Compound	System	Method	Remark	Activation energy Ea (reference: reactants adsorbed separately) [eV]
reaction Mo((CH3)3CN)2(N(CH3)2)2* + H* → Mo((CH3)3CN)2(N(CH3)2)* + HN(CH3)2* on Mo(321) precovered with 7.8 H per nm²	1.67 nm² surface supercell	r²SCAN+rVV10//rev-vdW-DF2	the same calculation in rev-vdW-DF2 missed its lab check on clean surfaces' barriers; the barrier may be too low, as DFT didn't follow the whole path; DFT didn't follow the whole path	1.55